harmonic transition-state theory on optB88-vdW//rev-vdW-DF2 gives the reaction HCl* → Cl* + H* on Ni(111) (remark: the same calculation in rev-vdW-DF2 missed its lab check on barriers; the path may rise further; only an estimate, as no saddle converged) a log10 of the forward rate constant in s⁻¹ at 200 °C of 12.5, a log10 of the forward rate constant in s⁻¹ at 300 °C of 12.6, a log10 of the forward rate constant in s⁻¹ at 400 °C of 12.7, a log10 of the reverse reaction rate per site in s⁻¹ at unit coverages and 300 °C of 0.6 and a log10 of the reactive sticking probability at 300 °C of 0.0.